compound & space group & system & method & result & expt. \\
\hline
Br$_{2}$CdCl$_{2}$K$_{2}$ & C2/m, No. 12 & (001)-plane biaxial strain: -1.5% & MS0 & theoretical direct band gap 4.231 eV & - \\
wadsleyite-type O$_{4}$SiZn$_{2}$ & - & - & PBEsol & total (electronic + ionic) dielectric constant 12.5 & O4SiZn2 (willemite, R-3): static permittivity = 6.6 (ceramic, millimetre-wave frequency) \\